First-principles data

According to r²SCAN, Ba₆Ge₂O (No. 14) has a crystallographic density Dx of 4.80 g/cm³, a decomposition energy ΔEd (compound minus competing phases) of 59 meV atom⁻¹ and an energy of cohesion of 3.53 eV per atom.
According to r2SCAN+U, MnZr(BO₃)₂ (No. 148) has a shear modulus of 67 GPa and a Young's modulus of 174 GPa.